First-principles data

| Crystal | Case | Method | Remark | Relaxation energy (charge 0, from the geometry of charge -1) [eV] |
|---|---|---|---|---|
| monoclinic hafnium oxide | pair made of a H interstitial defect and a H interstitial defect (H_i–H_i), net spin moment: 0 μB for charge 0, 1 μB for charge -1 | HISS | one charge is never the lowest (negative U); such values missed their lab check | 1.71 |